Computed values

| formula | functional | result |
|---|---|---|
| one Rh atom replacing one Al atom 4.7 Å under the Al-terminated (001) face of theta-phase CuAl2 | rev-vdW-DF2 | Δz of Rh from the topmost clean-surface atoms (positive outward) -4.79 Å; Δr(Rh) relative to the lattice site 0.34 Å; shortest d(Rh–Al) 2.45 Å; shortest d(Rh–Cu) 2.71 Å; Bader effective charge of Rh -1.46 e; largest host-lattice atomic displacement u_max 0.28 Å |
| single Rh-for-Mo substitution 3.1 Å under the terminating Si plane of tetragonal MoSi2(112) | rev-vdW-DF2 | Δz of Rh from the topmost clean-surface atoms (positive outward) -3.16 Å; Δr(Rh) relative to the lattice site 0.09 Å; shortest d(Rh–Si) 2.55 Å; Bader effective charge of Rh -0.78 e; largest host-lattice atomic displacement u_max 0.23 Å |